DFT results

| Crystal | System | Theory | Remark | Result |
|---|---|---|---|---|
| a-InGaZnO4 (cooling rate 3 K/ps) | In atom (neighbours O at 2.17, 2.17, 2.20, 2.20 and 2.20 Å; H at 1.94 Å; nearest metal Zn at 2.99 Å; 1.94 Å from the defect) at an O vacancy holding one H (charge 0; as H on metal; the missing O was bonded to 2 In and 1 Ga; nearest metals Ga at 1.7 Å, In at 2.0 Å, In at 2.4 Å, Ga at 3.3 Å and Zn at 3.4 Å) | LAK on r2SCAN geometries | a learned potential made the glass; it may ionize in a larger cell; this form is never the stable one in HSE06 | s-channel spin population in the atom's projector augmented-wave sphere 0.016 electrons; np↑ − np↓ within the atomic PAW sphere 0.017 electrons; d-orbital spin population in the atom's PAW sphere 0.004 electrons |
| amorphous In-Ga-Zn-O (In:Ga:Zn = 1:3:6) | O atom (neighbours Ga at 1.83 Å (which has 4 O), Zn at 1.89 Å (4 O), In at 2.08 Å (3 O); 3.51 Å from the defect) at an O vacancy holding one H (charge 0; as H on metal; the missing O was bonded to 4 Zn; nearest metals Zn at 1.8 Å, Zn at 2.2 Å, Zn at 2.8 Å, Zn at 2.9 Å and In at 3.4 Å) | HSE06 on r2SCAN geometries | a learned potential made the glass; it may ionize in a larger cell; this form is never the stable one in HSE06 | s-channel spin population in the atom's projector augmented-wave sphere 0.012 electrons; np↑ − np↓ within the atomic PAW sphere 0.059 electrons |